Calculated properties

Calculations on CsPdHBr$_{6}$ [P-1] with r²SCAN+rVV10 yield an energy of formation of -0.68 eV/atom.

With r²SCAN, we obtain for CaLaIrCu [Amm2] an interband ε2 (3 eV) of 12 and an interband ε2 (5 eV) of 6.1.